Simulation summary

Q: What does MACE-MPA-0 (machine-learned potential) give for cubic ZrCoCu4 (space group F-43m)?
A: The cell volume per atom is 13.3 Å^3/atom.

Q: What does N12 give for rhombohedral CaLa2GeO6 (space group R-3)?
A: The direction-averaged hole mass m_h (harmonic mean) is 1.453 m_0.

Task: estimate the MACE-MPA-0 (machine-learned potential) result for monoclinic MnCd2Bi3S6 (space group C2/m) (remark: not the ground state; without LO-TO splitting).
Answer: highest phonon wavenumber at q = 0 (without LO–TO splitting) 322 cm^-1

Q: What does vdW-DF-C09 give for triclinic AsF4 (space group P1)?
A: The electron effective mass is 1.48 m_0.

Q: What does DFT-PBEsol give for hexagonal YPdGa (space group P-62m) (-1.6% biaxial strain parallel to (0001)) (remark: doubtful)?
A: The density of states within about 0.2 eV of the Fermi energy is 0.677 states/eV per atom.

Task: estimate the PET-OMat-S (machine-learned potential) result for orthorhombic Nb4MnRu (space group Pmmn).
Answer: formation enthalpy -0.12 eV/atom

Task: estimate the DFT-PBEsol result for monoclinic In3GaP2Sb2 (space group Pm).
Answer: density 5.253 g/cm^3, average distance from each atom to its closest neighbor 2.575 angstrom, unit-cell parameter a 7.447 angstrom, lattice constant b 4.295 angstrom, lattice parameter c 7.537 angstrom and lattice parameter β (conventional cell) 109.3 °

Task: estimate the r²SCAN+D3(BJ) result for BeCdSnO4 (space group I-4).
Answer: electron effective mass 0.28 m_0

Q: What does DFT-HSE06 give for Cs2MoOCl5 (space group I4mm)?
A: The cell volume per atom is 31.7 Å^3/atom.

Task: estimate the DFT-r2SCAN result for In2Al2BP5 (space group Cm).
Answer: formation enthalpy -0.38 eV/atom

Q: What does DFT-PBEsol give for alpha-AlF3 (space group R-3c)?
A: The static dielectric constant κ is 4.8.
Measurements on it find a static permittivity of 6.

Task: estimate the MACE-MPA-0 (machine-learned potential) result for rhombohedral Mg4STe3 (space group R3m).
Answer: cell volume per atom 31.4 Å^3/atom

Q: What does AM05+SOC give for Heusler TiCo2Ga?
A: The total magnetic moment per atom is 0.24 μ_B/atom.
As measured, it has a saturation moment per atom of 0.188 μB (L2_1).

Q: What does DFT-PBEsol give for hexagonal Ti2Sn (space group P6_3/mmc)?
A: The bulk modulus B_0 is 125 GPa.

Q: What does DFT-r2SCAN give for tetragonal Cu2GeSb2 (space group I-42d)?
A: The density of states within about 0.2 eV of the Fermi energy is 0.111 states/eV per atom.

Task: estimate the r²SCAN-L result for Y2NiZn3 (space group Pmm2) (remark: doubtful: it includes the strain energy of another functional's geometry).
Answer: formation enthalpy -0.41 eV/atom

Task: estimate the PBEsol+D3 result for rhombohedral BiAlO3 (space group R3c) (under biaxial strain of +1% in the (11-20) plane, other dimensions fixed).
Answer: calculated energy band gap 2.90 eV

Q: What does DFT-PBEsol give for Nb3Co8Pt (space group P3m1) (at 3 GPa)?
A: The total magnetic moment per atom is 0.13 μ_B/atom.

Q: What does DFT-PBEsol give for triclinic NiMn2NbO6 (space group P1)?
A: The min. optical phonon freq. at Γ (imag. as negative) is 138.9 cm^-1.

Q: What does DFT-r2SCAN give for monoclinic Pb4SSe2Te (space group C2/m) (+0.75% biaxial strain parallel to (001)) (remark: doubtful)?
A: The electron effective mass is 0.16 m_0.

Q: What does MEAM (force field) give for Ni3Fe2Co (space group Amm2)?
A: The min. optical phonon freq. at Γ (imag. as negative) is -48.54 cm^-1.

Q: What does DFT-HSE06 give for cubic MgZrCo2 (space group Fm-3m)?
A: The density of states within about 0.2 eV of the Fermi energy is 0.080 states/eV per atom.

Task: estimate the DFT (LDA) result for orthorhombic Ti3N4 (space group Pnma) (remark: doubtful: it includes the strain energy of another functional's geometry).
Answer: formation enthalpy -2.01 eV/atom

Task: estimate the MACE-MPA-0+D3(BJ) (machine-learned potential) result for LaSc3Se6 (space group Imm2) (remark: without LO-TO splitting).
Answer: highest phonon wavenumber at q = 0 (without LO–TO splitting) 249 cm^-1